Simulation summary

| compound | space group | system | functional | remark | result |
|---|---|---|---|---|---|
| InP (indium phosphide) | F-43m | sheared along [100] on (001), cell otherwise free to relax | RPBE | the same calculation in r2SCAN missed its lab check | theoretical shear strength at the first true-stress peak 9.43 GPa |
| Si | Fd-3m | ordered alloy with Mg on 1 of 16 Si sites, neutral Si15Mg cell of symmetry F-43m, in shear on (111) along [11-2], other stresses relaxed | HSE06 on r2SCAN geometries | not checked against measurements; the functionals may not fail in the same way; earlier instabilities weren't tested | theoretical shear strength estimated at the r2SCAN peak-stress strain 6.07 GPa |
| W | Im-3m | sheared along [1-11] on (110), cell otherwise free to relax | DFT (PBEsol) | the same calculation in r2SCAN missed its lab check | theoretical shear strength at the first true-stress peak 18.6 GPa |